tetragonal SrZnSb2 (I4/mmm) was studied in r²SCAN+D3(BJ)+SOC (remark: doubtful: it includes the strain energy of another functional's geometry), where its formation enthalpy equals -0.69 eV atom⁻¹. A free-standing 2D crystal of monoclinic HfZrTaS6 (Cm) (number of layers: 1) was studied in PET-OMat-S (machine-learned potential) (remark: doubtful: it includes the strain energy of another functional's geometry), where its formation enthalpy equals -1.38 eV atom⁻¹. Within DFT-PBEsol, TaNb2Ge2 (P4/mbm) is found to have a formation enthalpy of -0.47 eV atom⁻¹. Within DFT-r2SCAN, monoclinic ordered Ba2SiTe3.5S0.5 (Pm) is found to have a formation enthalpy of -1.36 eV atom⁻¹. tetragonal Pt2Pd8MgInGe2 (I4/mmm) was studied in PET-OMat-S (machine-learned potential), where its formation enthalpy equals -0.50 eV atom⁻¹. hexagonal Hf3Zr3GaBi2 (P-62m) was studied in MS1, where its formation enthalpy equals -0.49 eV atom⁻¹. Within r²SCAN+rVV10, MoCl3Br (Immm) is found to have a formation enthalpy of -1.08 eV atom⁻¹. PtPdNi2Si4 (Pm) was studied in DFT-r2SCAN, where its formation enthalpy equals -0.53 eV atom⁻¹. Within vdW-DF2, orthorhombic ordered Mg0.25Zn0.75O (Cmcm) (remark: doubtful: it includes the strain energy of another functional's geometry) is found to have a formation enthalpy of -2.01 eV atom⁻¹. tetragonal AgAu2VSe4 (P-42m) was studied in DFT-HSE06, where its formation enthalpy equals -0.37 eV atom⁻¹. monoclinic NbMo3S4Se4 (Cm) was studied in rVV10, where its formation enthalpy equals -0.83 eV atom⁻¹. Within DFT-PBEsol, orthorhombic CaPtGe (Imm2) is found to have a formation enthalpy of -0.92 eV atom⁻¹. monoclinic ordered CaS0.8Se0.2 (C2/m) was studied in MACE-MPA-0+D3(BJ) (machine-learned potential), where its formation enthalpy equals -2.29 eV atom⁻¹. monoclinic BaPd8P2 (C2/m) was studied in DFT-HSE06 (remark: doubtful: it includes the strain energy of another functional's geometry), where its formation enthalpy equals -0.71 eV atom⁻¹. orthorhombic HfTi2O (Cmmm) was studied in DFT-r2SCAN, where its formation enthalpy equals -1.56 eV atom⁻¹. Within DFT-PBEsol, cubic SnS2 (tin(IV) sulfide) (Fd-3m) is found to have a formation enthalpy of -0.43 eV atom⁻¹. Measurements on SnS2 (P-3m1) find a formation enthalpy of -167 kJ/mol, or -0.577 eV/atom (298 K). hexagonal Sc3Pd2Al3Si (P-62m) was studied in OFR2 (remark: doubtful: it includes the strain energy of another functional's geometry), where its formation enthalpy equals -0.73 eV atom⁻¹. Within DFT (LDA), a free-standing 2D crystal of monoclinic ordered Sn0.5Ge0.5Bi2Se4 (Cm) (number of layers: 1) is found to have a formation enthalpy of -0.25 eV atom⁻¹. monoclinic ordered Zr0.75Ti0.25Se0.5Te1.5 (P2/m) was studied in rev-vdW-DF2, where its formation enthalpy equals -0.95 eV atom⁻¹. Sc4PtCu2Al (R-3m) was studied in DFT-HSE06 (remark: doubtful: it includes the strain energy of another functional's geometry), where its formation enthalpy equals -0.67 eV atom⁻¹. Within PET-OMat-S (machine-learned potential), hexagonal CaPt3PdB (P6/mmm) is found to have a formation enthalpy of -0.68 eV atom⁻¹. orthorhombic LiHTe (Pmc2_1) was studied in r²SCAN+D4 (remark: doubtful: it includes the strain energy of another functional's geometry), where its formation enthalpy equals -0.50 eV atom⁻¹. Within PET-OMAD-S (machine-learned potential), orthorhombic Zr2VMo2Ir (Cmcm) is found to have a formation enthalpy of -0.39 eV atom⁻¹. Within vdW-DF-cx, Zr2CoGa3 (P63/mmc) (remark: doubtful: it includes the strain energy of another functional's geometry) is found to have a formation enthalpy of -0.54 eV atom⁻¹.